Simulation summary

Formula	Space group	Method	Result
RhGeO4	Cmmm	r2SCAN	net magnetization 0.00 Bohr magnetons per atom
Ca2AgWO6	P1	r2SCAN	volume per atom 13.2 Å3/atom
K2PrBr5	Pnma	r²SCAN+rVV10	C44 16.8 GPa; C55 8.9 GPa; C66 13.3 GPa
FeRhAu2	P4mm	r2SCAN	Fe-projected spin moment magnitude from a calculation with spin-orbit coupling 3.30 μ_B; Rh-projected spin moment magnitude from a calculation with spin-orbit coupling 0.83 μ_B; total spin moment (SOC included) 4.12 μB per formula unit
C2H8NCl	P21/m	r²SCAN+rVV10	2p orbital population per C atom (occupied states) 3.1; DOS-weighted average of E − E_VBM over occupied C 2p states -4.00 eV; 1s orbital population per H atom (occupied states) 0.6; DOS-weighted average of E − E_VBM over occupied H 1s states -4.99 eV; 2p orbital population per N atom (occupied states) 3.9; DOS-weighted average of E − E_VBM over occupied N 2p states -6.90 eV
Ni5(Se2O5)2(HSeO3)2Cl4	C2/c	r²SCAN+U shifted to the HSE06 gap	long-wavelength index of refraction 1.84; electronic dielectric constant 3.38; n at 589 nm 1.88; long-wavelength birefringence 0.103; double refraction for 589 nm light 0.114; V_d 30
Tl2PdBr3Cl	Amm2	r²SCAN+rVV10	energy separation between the two highest valence bands 0.55 eV
In2TiO3	Pnma	r²SCAN+U	average partial charge on indium by Bader partitioning 0.76 e; average partial charge on titanium by Bader partitioning 2.30 e; average partial charge on oxygen by Bader partitioning -1.27 e
YPS4	I41/acd	r2SCAN	bulk modulus 45 GPa
Y6NiBi2	P-62m	r²SCAN+rVV10	minimum Y–Ni interatomic distance 2.84 Å; minimum Y–Bi interatomic distance 3.27 Å
Pt5Cu2Ga	Pbam	r2SCAN	average partial charge on platinum by Bader partitioning -0.37 e; average partial charge on copper by Bader partitioning 0.45 e; average partial charge on gallium by Bader partitioning 0.93 e
Sr2CuO2I	R-3m	r2SCAN	magnitude of e²qQ/h at the Cu site 54.3 MHz; highest NQR transition frequency for Cu 27.1 MHz; EFG tensor eigenvalue V_zz for O 5.39 ×10²¹ V/m²; η of the EFG at O 0.00; magnitude of e²qQ/h at the O site 3.34 MHz; highest NQR transition frequency for O 1.00 MHz
SrGa2Sn4	Cmmm	r2SCAN	DOS at the Fermi level 0.39 per eV per atom
ZnAsF5	C2/c	r2SCAN	effective mass of electrons at an angle of 6° to the crystallographic c axis 2.1 mₑ; effective electron mass at 6° to the a* axis 7.8 mₑ; m_e*[010] 12 mₑ
LiIn3As2Se2	P-4m2	r²SCAN+rVV10	volume per atom 26.9 Å3/atom
Ca2SnAs2	P4/mbm	r²SCAN+rVV10	mean energy of the filled arsenic 4p states measured from the Fermi level -2.05 eV
Ba2PdZn4Si3	P-4m2	r2SCAN	average partial charge on barium by Bader partitioning 1.23 e; average partial charge on palladium by Bader partitioning -0.62 e; average partial charge on zinc by Bader partitioning 0.09 e; average partial charge on silicon by Bader partitioning -0.73 e
Ru5Al4Ge	P4/mmm	r2SCAN	intensity reflection coefficient at 450 nm 39 %; intensity reflection coefficient at 550 nm 26 %; intensity reflection coefficient at 633 nm 29 %; intensity reflection coefficient at 650 nm 35 %
C30H24CoN8O10	P-1	r²SCAN+rVV10	modulus of elasticity in shear 13.6 GPa; Young's modulus (Y) 35.4 GPa; negative ratio of transverse to axial strain 0.30; mass density 1.75 g/cm^3; incompressibility K 19.7 GPa; universal elastic anisotropy (A_U) 12
La2MnCo2	Immm	r2SCAN	EFG tensor eigenvalue V_zz for La 6.61 ×10²¹ V/m²; η of the EFG at La 0.43; magnitude of e²qQ/h at the La site 32.9 MHz; highest NQR transition frequency for La 6.92 MHz; EFG tensor eigenvalue V_zz for Mn 7.72 ×10²¹ V/m²; η of the EFG at Mn 0.26
C4H14Cl4CuN2	P2_1/c	r²SCAN+rVV10	net magnetization 0.04 Bohr magnetons per atom
MgZrTi2C	P4/mmm	r2SCAN	mean atoms-in-molecules (AIM) basin volume for Mg 6.7 Å³; mean atoms-in-molecules (AIM) basin volume for Zr 24.1 Å³; mean atoms-in-molecules (AIM) basin volume for Ti 17.2 Å³; mean atoms-in-molecules (AIM) basin volume for C 18.3 Å³
Cs3Er2YS6	C2/m	r²SCAN+rVV10	electron band mass 0.47 mₑ
MnRuRhGe	F-43m	r2SCAN	formation energy -0.46 eV per atom
Sr2MgSbAs	Cmc2_1	r²SCAN+rVV10	mean atoms-in-molecules (AIM) basin volume for Sr 21.6 Å³; mean atoms-in-molecules (AIM) basin volume for Mg 7.8 Å³; mean atoms-in-molecules (AIM) basin volume for Sb 53.8 Å³; mean atoms-in-molecules (AIM) basin volume for As 51.1 Å³
Mn2Pt5In	Pbam	r2SCAN	volume per atom 15.6 Å3/atom
LaTi4(PO4)6	P1	r²SCAN+U	average partial charge on lanthanum by Bader partitioning 2.32 e; average partial charge on titanium by Bader partitioning 2.43 e; average partial charge on phosphorus by Bader partitioning 3.90 e; average partial charge on oxygen by Bader partitioning -1.48 e
CuPO4	I-4	r2SCAN	density-of-states mass of conduction electrons 6.1 mₑ; conduction band effective density of states N_c at 300 K 3.8e+20 cm^-3; effective mass of holes 2.3 mₑ; hole density-of-states effective mass 4.4 mₑ; hole effective density of states (Nv) at 300 K 2.3e+20 cm^-3; energy separation between the two highest valence bands 0.00 eV
La2Cu2Si3	Cmcm	r2SCAN	intensity reflection coefficient at 450 nm 50 %; intensity reflection coefficient at 550 nm 52 %; intensity reflection coefficient at 633 nm 52 %; intensity reflection coefficient at 650 nm 52 %
NaFeHfS3	P-1	r2SCAN	a-axis electron effective mass 0.49 mₑ; m_e*[010] 1.1 mₑ; electron effective mass perpendicular to the ab plane 35 mₑ
In4GaSn2	R-3m	r2SCAN	DOS at the Fermi level 0.45 per eV per atom
CoOF3	C2/m	r²SCAN+U+rVV10	net magnetization 0.00 Bohr magnetons per atom